DFT results

1. HfZr3Al8 (P3m1): r2SCAN unscreened plasma energy of the conduction electrons 2.19 eV, minimum unscreened plasma energy over polarizations 2.08 eV, first (lowest) plasmon energy 16.59 eV, solar absorptance of an opaque sample 42 %, visible light transmission (VLT) through a 10 nm film 18 %, width of the energy range where the principal components of Re ε differ in sign 0.00 eV